Simulation summary

- Hg2SeTe (P3m1), +2.25% uniaxial strain along [1-100], other dimensions held: r2SCAN softest optical mode frequency at q = 0 (negative if unstable) 17.02 cm-1